Simulation summary

When Au2GeS3 (Cmc21) is calculated with DFT-LDA (remark: doubtful: it includes the strain energy of another functional's geometry), the enthalpy of formation is -0.09 eV/atom.